We ran DFT-r2SCAN on SrMg2ZnIn4 (R-3m) and found that its magnitude of e²qQ/h at the Mg site is 3.35 MHz, its frequency of the uppermost Mg NQR line is 1.00 MHz, its electric field gradient Vzz at Zn is -3.43 ×10²¹ V/m², its Zn quadrupolar asymmetry parameter ηQ is 0.00, its magnitude of e²qQ/h at the Zn site is 10.1 MHz and its frequency of the uppermost Zn NQR line is 3.04 MHz.